compound & system & method & remark & energy of the transition state less that on the clean surface, both relative to the gas [eV] \\
\hline
the reaction CH3C(O)CHC(CH2)O* → CH3C(O)CHCCH2* + O* on Si-terminated PtSi(011) (axes b < a < c) precovered with 15.8 Si per nm² & 1.58 nm² cell & optB88-vdW//rev-vdW-DF2 & the same calculation in rev-vdW-DF2 missed its lab check on clean surfaces' barriers; the surface itself rearranges; the layer rearranges into a higher form than its reference, and a lower one may exist; the search may have missed a lower arrangement of the layer; the barrier may be too low, as DFT didn't follow the whole path; the clean surface was searched harder than the layer & -0.63 \\
the reaction Mo((CH3)3CN)2(N(CH3)2)2* → Mo((CH3)3CN)(N(CH3)2)2* + (CH3)3CN* on Mo(321) precovered with 1.8 (CH3)3CN per nm² & 1.67 nm² cell & optB88-vdW//rev-vdW-DF2 & the same calculation in rev-vdW-DF2 missed its lab check on clean surfaces' barriers; the clean surface's value is doubtful & 1.08 \\
CH₃CH₂OH* → CH₃CH₂O* + H* on Ru(0001) precovered with 2.9 tmm nm⁻² & 1.02 nm² cell, tmm: trimethylenemethane & rev-vdW-DF2 & this method missed its lab check on clean surfaces' barriers; it binds differently on the clean surface & 0.53 \\
CoH(PF₃)₄* → CoH(PF₃)₃* + PF₃* over CoSi(100) terminated by Co and Si, CH₃ precoverage 5.1 nm⁻² & 1.56 nm² cell & rev-vdW-DF2 & this method missed its lab check on clean surfaces' barriers; only an estimate, as no saddle converged; the clean surface's value is doubtful & 1.15 \\
elementary step Ir(CH₂CHCH₂)* → Ir(CH₂CHCH)* + H* on the Si-precovered (15.3 per nm²) Si-terminated IrSi(011) surface, axes b < a < c & 1.57 nm² cell & rev-vdW-DF2 & this method missed its lab check on clean surfaces' barriers; the surface itself rearranges; the layer is metastable; it binds differently on the clean surface & -1.04 \\
reaction Rh(Me-amd)(CO)₂* → Rh(CH₃NC(CH₃)NCH₂)(CO)₂* + H* on Rh(111) precovered with 23.5 B per nm² & 1.57 nm² cell, Me-amd: N,N'-dimethylacetamidinate & rev-vdW-DF2 & this method missed its lab check on clean surfaces' barriers; the layer has a lower arrangement that the search missed; the surface itself rearranges; the search may have missed a lower arrangement of the layer; it binds differently on the clean surface; the clean surface's cell may differ in width & 0.40 \\
the reaction SiH3CH3* → SiH2CH3* + H* on Si-terminated Mo3Si(110) precovered with 17.0 O per nm² & 1.35 nm² cell & rev-vdW-DF2 & this method missed its lab check on clean surfaces' barriers; the layer has a lower arrangement that the search missed; the surface itself rearranges; counts from the reactant's rearranged layer; the top may be too high, as its layer is in a higher form than the reactant's; the search may have missed a lower arrangement of the layer; may include a further rebuilding of the surface; it binds differently on the clean surface & 1.50 \\
the reaction Ir(EtCp)(cod)* → Ir(EtCp)* + cod* on Ir(111) precovered with 3.7 NH per nm² & 1.61 nm² cell, cod: 1,5-cyclooctadiene & r2SCAN+rVV10//rev-vdW-DF2 & the same calculation in rev-vdW-DF2 missed its lab check on clean surfaces' barriers; the layer has a lower arrangement that the search missed; the search may have missed a lower arrangement of the layer; only an estimate, as no saddle converged; it binds differently on the clean surface; DFT didn't follow the whole path; the clean surface's value is doubtful & 0.71 \\
H loss from SiH₂Cl₂* to give SiHCl₂* and H* on the Si-terminated (112) facet of tetragonal-phase WSi₂ already carrying 6.4 Br adatoms per nm² & 1.24 nm² cell & optB88-vdW//rev-vdW-DF2 & the same calculation in rev-vdW-DF2 missed its lab check on clean surfaces' barriers; the layer has a lower arrangement that the search missed; the barrier may be too high, as the path starts above the reactants' lowest state; the surface itself rearranges; the layer rearranges into a higher form than its reference, and a lower one may exist; it binds differently on the clean surface & 1.31 \\
F loss from MoF₆* to give MoF₅* and F* on the Si-terminated (112) facet of tetragonal-phase MoSi₂ already carrying 19.4 Mo adatoms per nm² & 1.24 nm² cell & RPBE//rev-vdW-DF2 & it binds differently on the clean surface; the clean surface's value is doubtful; further bonds break past the saddle & -2.38 \\
reaction Ni(iPr-amd)2* → Ni(iPr-amd)* + iPr-amd* on Al/Ni-terminated NiAl(110) precovered with 2.4 CH3 per nm² & 1.64 nm² cell, iPr-amd: N,N'-diisopropylacetamidinate & optB88-vdW//rev-vdW-DF2 & the same calculation in rev-vdW-DF2 missed its lab check on clean surfaces' barriers; the clean surface was searched harder than the layer; only an estimate, as no saddle converged; it binds differently on the clean surface & 0.05 \\
H₂* → 2 H* on silicon-terminated TaSi₂(101̄2) precovered with 9.2 chlorine atoms per square nanometre & 1.53 nm² cell & rev-vdW-DF2 & this method missed its lab check on clean surfaces' barriers; the layer has a lower arrangement that the search missed; the surface itself rearranges; counts from the reactant's rearranged layer; the top may be too high, as its layer is in a higher form than the reactant's; may include a further rebuilding of the surface; the layer is metastable; getting through the layer probably has a higher barrier; the clean surface's value is doubtful; it binds differently on the clean surface & -0.10 \\